DFT results

| Crystal | Symmetry | Method | Remark | Result | experimental value |
|---|---|---|---|---|---|
| Li₂SO₄·H₂O | P2₁ | r²SCAN | - | refractive index n for polarisation along θ = 59° from z, φ = 0° from x 1.465; refractive index n for polarisation along θ = 31° from z, φ = 180° from x 1.482; refractive index for light polarized along the b axis 1.496 | refractive index = 1.4863 (at 589 nm, greatest principal value) |
| Mg2CdSeS2 | Cmc21 | r²SCAN+rVV10 | without LO-TO splitting | highest phonon wavenumber at q = 0 (without LO–TO splitting) 351 cm^-1 | - |